{"formula": "zinc-blende BN(110) slab", "case": "5.1 Å thick film", "xc": "DFT (PBEsol)", "remark": "doubtful: it includes the strain energy of another functional's geometry", "surface energy [J/m²]": 3.02}
{"formula": "α-GaN(10-10) slab", "case": "11.2 Å thick film", "xc": "Tersoff (force field)", "surface energy [J/m²]": 1.83}
{"formula": "MgZnF4(100) slab", "sg": "P-421m, No. 113", "case": "7.1 Å thick film", "xc": "SevenNet-0 (machine-learned potential)", "surface energy [J/m²]": 0.56}
{"formula": "rutile VO2(100) slab", "sg": "P42/mnm, No. 136", "case": "13.7 Å thick film", "xc": "r2SCAN meta-GGA", "remark": "doubtful: it includes the strain energy of another functional's geometry", "surface energy [J/m²]": 0.65}
{"formula": "Fe2CoNi(110) slab", "sg": "Pmmm, No. 47", "case": "4.0 Å thick film", "xc": "DFT (PBEsol)", "surface energy [J/m²]": 2.42}
{"formula": "InAlCO(11-20) slab", "sg": "P3m1, No. 156", "case": "8.5 Å thick film", "xc": "PBE+D3(BJ)", "remark": "doubtful: it includes the strain energy of another functional's geometry", "surface energy [J/m²]": 1.27}
{"formula": "CoCu2", "sg": "I4/mmm", "case": "(001) surface, 16.9 Å film", "xc": "DFT (PBE)", "surface energy [J/m²]": 1.49}
{"formula": "CdSnTe3(11-20) slab", "sg": "R3m, No. 160", "case": "8.8 Å thick film", "xc": "DFT (PBEsol)", "remark": "doubtful: it includes the strain energy of another functional's geometry", "surface energy [J/m²]": 0.34}